Simulation summary

## InAlP2 in P-4m2, neutral Ar interstitial, 32-atom cell, from the pure elements
PET-OMAD-S (machine-learned potential) results
formation energy: 4.3 eV

## PdNb$_2$S$_6$ (palladium niobium sulfide) in C2/m, no. 12, neutral niobium monovacancy, 27-atom cell, chemical potentials of the pure elements
optB88-vdW results
remark: doubtful: it includes the strain energy of another functional's geometry
formation energy: 6.6 eV

## Hf$_2$SSe$_3$ in P3m1, no. 156, substitutional zirconium impurity at the hafnium site (next to 6 Se), 1 out of 8
r2SCAN+D3(BJ) results
lattice constant a: 3.722 Å
lattice constant c: 12.22 Å
mean distance from the doped site to its 6 nearest neighbours: 2.678 Å
change in volume per atom: 0.255 %

## SC16 AsGa in Pa$\bar{3}$, no. 205, substitutional platinum impurity at the gallium site, 1 out of 32
optB88-vdW results
remark: doubtful: it includes the strain energy of another functional's geometry
substitution energy: 0.9 eV

## In2HfSe3 in P21/m
LDA results
remark: doubtful: it includes the strain energy of another functional's geometry
formation energy: -0.7 eV/atom

## Zn$_2$HfO$_4$ (zinc hafnium oxide) in Pbam, no. 55, (010) facet, 4.8 Å thick film
r2SCAN+rVV10 results
electron affinity: 2.7 eV

## CHf$_5$N$_7$Nb$_3$ in Pm, no. 6
PBEsol results
density of states within about 0.4 eV of the Fermi level: 0.377 states/eV per atom

## C$_3$Si$_8$Sn$_3$ in Cm, no. 8, neutral silicon monovacancy (site 3 of 8), 42-atom host supercell
LDA results
density of states within about 0.4 eV of the Fermi level: 0.253 states/eV per atom

## BaY$_4$In$_5$ intermetallic in P4/mmm, no. 123, (110) facet, 5.3 Å thick film
PBEsol results
surface energy: 0.9 J/m2

## 4H-Br$_2$Cd, 2D slab, thickness of 4 layers
r2SCAN+D4 results
ionization potential: 7.6 eV

## 4Hc-Se$_2$Ta, substitutional scandium impurity at the tantalum site (site 1 of 2), 1 out of 12
rVV10 results
lattice constant a: 3.520 Å
lattice constant c: 25.75 Å
mean distance from the doped site to its 6 nearest neighbours: 2.710 Å
change in volume per atom: 1.112 %

## Nb2CoRh in C2/m
PBEsol results
volume: 15 Å³/atom

## Pd$_4$AuSn intermetallic in C2/m, no. 12, (100) facet, 16.7 Å thick film
HSE06 results
theoretical band gap: 0.0 eV

## Co3Al in Fm-3m, Ir substituting for Co (next to 4 Al and 4 Co), 1 in 24
r2SCAN+rVV10 results
density of states within about 0.4 eV of the Fermi level: 0.776 states/eV per atom
spin polarisation near the Fermi level: -58.07 %
net spin moment of the cell: 37.91 μB
largest spin moment on one atom: 2.104 μB

## Mg$_4$PtSi$_2$ (magnesium platinum silicide) in R$\bar{3}$m, no. 166, (11$\bar{2}$0) facet, 11.0 Å thick film
optB88-vdW results
work function: 3.8 eV

## LaHf$_2$Ir$_2$ intermetallic in I4/mmm, no. 139, substitutional platinum impurity at the iridium site, x_Pt = 10%
PBEsol results
density of states within about 0.4 eV of the Fermi level: 0.764 states/eV per atom